At the HSE06 level, the (31-1) surface of Sr4SeS3 (C2/m) (ending in Sr4SeS3 over Sr4SeS3, from the bulk band edges) shows a CBM depth below vacuum of 1.8 eV.
According to HSE06, the Ba₃Ti₂O₇(250) surface (Fmm2) (terminated by BaO₂ (out of Ba₃Ti₂O₇), with BaTiO₂ (out of Ba₃Ti₂O₇), Ba₂TiO₅ (out of Ba₃Ti₂O₇), Ba₂Ti₂O₅ (out of Ba₃Ti₂O₇) and Ba₃Ti₂O₇ beneath, from the bulk band edges) has a VBM depth below vacuum of 5.5 eV.
According to HSE06, the AgZn₂InS₄(001) surface (I-42m) (terminated by half a plane of Zn, with 2 S beneath, from the bulk band edges) has a VBM depth below vacuum of 6.1 eV.
According to HSE06, the Hf₂MoO₆(012) surface (P-1) (O-terminated, with O and Hf₂MoO₂ beneath, from the bulk band edges) has a VBM depth below vacuum of 6.4 eV.